r2SCAN+D3(BJ) predicts that ZrW2MoSe3S5 in Pm has a minimum first-shell distance around Zr of 2.481 angstrom and a first-shell Zr bond distance (max.) of 2.685 angstrom. r2SCAN+D3(BJ) predicts that ZrPtS4 in P2/m has a minimum first-shell distance around Zr of 2.554 angstrom and a first-shell Zr bond distance (max.) of 2.556 angstrom. r2SCAN+D3(BJ) predicts that ordered Hf0.25Zr0.25Ti0.5Te2 in P2/m has a minimum first-shell distance around Zr of 2.869 angstrom and a first-shell Zr bond distance (max.) of 2.880 angstrom. r2SCAN predicts that Zr4HfTaMo2C8 in C2/m has a minimum first-shell distance around Zr of 2.300 angstrom and a first-shell Zr bond distance (max.) of 2.337 angstrom. r2SCAN+D3(BJ) predicts that HfZrTiTe6 in Cm has a minimum first-shell distance around Zr of 2.868 angstrom and a first-shell Zr bond distance (max.) of 2.909 angstrom. r2SCAN+rVV10 predicts that TiZrVTe6 in Cm has a minimum first-shell distance around Zr of 2.846 angstrom and a first-shell Zr bond distance (max.) of 2.915 angstrom. r2SCAN gives Ca2ZrSnS6 in P21/c a minimum first-shell distance around Zr of 2.545 angstrom and a first-shell Zr bond distance (max.) of 2.572 angstrom. r2SCAN predicts that Zr2HfPdSi4 in Pm has a minimum first-shell distance around Zr of 2.679 angstrom and a first-shell Zr bond distance (max.) of 3.016 angstrom. HSE06+D3 predicts that ordered Zr0.25Ti0.75Se3 in Cm has a minimum first-shell distance around Zr of 2.676 angstrom and a first-shell Zr bond distance (max.) of 2.873 angstrom. r2SCAN predicts that Zr5VC6 in C2/m has a minimum first-shell distance around Zr of 2.306 angstrom and a first-shell Zr bond distance (max.) of 2.394 angstrom.